Simulation summary

* Ba2Au2Al6Si3 (I4mm), neutral Al vacancy (5-fold site), 26-atom cell: r²SCAN density of states within about 0.4 eV of the Fermi level 0.311 states/eV per atom